According to HSE06-D3(BJ)//r2SCAN+rVV10, the reaction Zr* + 4 F* + SiBr4(g) → Zr vacancy + ZrF3Br(g) + SiFBr3(g) at a top Zr atom (originally bonded to 6 F) on amorphous ZrF4 (1.39 nm² cell) (remark: r2SCAN+rVV10 missed its lab check on which materials etch; one site of one small amorphous model) has an overall reaction energy, normalised to the number of atoms removed of 2.45 eV.